With GGA-PBE, we obtain for barium indium niobate in P4/mmm (under biaxial strain of +0.5% in the (001) plane) a strain energy of 0.515 meV atom⁻¹ and a mean in-plane stress (negative in compression) of 1.419 GPa.

With revPBE, we obtain for AuInMnNi in F-43m a D(E) averaged from about 0.2 eV below to about 0.2 eV above EF of 0.557 states/eV per atom, a Fermi velocity averaged over the Fermi surface of 5.930 10⁵ m/s, a spin polarisation near the Fermi level of -29.18 % and a maximum site-projected spin moment of 3.738 Bohr magnetons.

With GGA-PBEsol, we obtain for Bi2Lu in Cmce a formation energy of -0.48 eV per atom.

With GGA-PBE, we obtain for IrNiO6Sr2 in I4/m (at p = 4 GPa) (remark: doubtful) a spin polarisation near the Fermi level of 22.18 %.

Calculations on FeZrO3 in R-3 (on the lattice of MnZrO3) with GGA-PBEsol yield a net magnetization of 0.00 μ_B/atom.

Calculations on Ge3PtSSeTe2 in Pm with GGA-PBE yield a D(E) averaged from about 0.2 eV below to about 0.2 eV above EF of 0.357 states/eV per atom.

With GGA-PBE, we obtain for ordered BaZr0.5Ti0.5O3 in Fm-3m (under biaxial strain of +4.5% in the (001) plane) an atomic volume of 14.9 A^3/atom.

With r²SCAN, we obtain for FeH6Pb2 in Fm-3m (remark: doubtful: it includes the strain energy of another functional's geometry) a formation energy of 0.22 eV per atom.